compound & system & functional & remark & result \\
\hline
amorphous InGaZnO4 of low density (4.75 g/cm³) & Ga atom (bonded to 5 O; to 4 O without the defect; 3.59 Å from the defect) at interstitial H (charge -1; as H on metal; nearest metals In at 1.9 Å, In at 1.9 Å, Ga at 3.2 Å, Ga at 3.2 Å and Zn at 3.3 Å) & r²SCAN & not checked against measurements; a learned potential made the glass; usually not the lowest form at this charge; includes a lasting rearrangement of the glass; without the cell's charged background, about 0.2 eV higher per unit of positive charge; with the core hole its sign may differ & initial-state Ga 1s core-level binding energy shift relative to the Ga average in the defect-free film -0.46 eV; initial-state Ga 1s core-level binding energy shift relative to the same atom in the defect-free structure -0.51 eV \\
α-cristobalite SiO$_{2}$(101) slab with single (Q3) silanols at a coverage of 4.9 nm⁻² & C atom (in C12H15HfS; bonded to H, 2 C and Hf; one of 8 alike) of the adsorbed product of the step O-Hf(MeCp)2(OMe)* + H2S → O-Hf(MeCp)2(SH)* + MeOH (earlier: Hf(MeCp)2Me(OMe) binds at O-H and loses Me as CH4), θ = 0.61 nm⁻² & r2SCAN on r2SCAN+rVV10 geometries & the product may have lower forms & ground-state partial charge on C from Bader analysis -0.22 e; Bader charge of C with the core hole (hole charge included) -1.29 e; extra electrons in the adsorbate's Bader volumes with the core hole relative to the ground state (overestimate of charge transfer) 0.08; peak-to-peak variation of the initial-state carbon 1s shift among like atoms 0.33 eV \\
dissociation of adsorbed CHOH into adsorbed HCO and H on Ru(0001) & - & harmonic transition-state theory on rev-vdW-DF2 & this method missed its lab check on barriers & log10 of the rate constant of the forward reaction in s⁻¹ at 200 °C 7.6; log10 of the rate constant of the forward reaction in s⁻¹ at 300 °C 8.6; log10 of the rate constant of the forward reaction in s⁻¹ at 400 °C 9.3; log10 of the reverse rate constant in s⁻¹ at 300 °C, per site at unit coverages 1.9 \\
bare monoclinic HfO2(-111) & ordered monolayer of the sulfonic acid C8H18O3S (R-SO3H → RSO3* + H*, R = octyl, H* on a surface anion), 2.29 molecules per nm², 1 per cell & optB88-vdW on rev-vdW-DF2 geometries & this kind of calculation missed its lab check; such changes were mostly too negative & coating-induced vacuum level shift without band bending -1.35 eV \\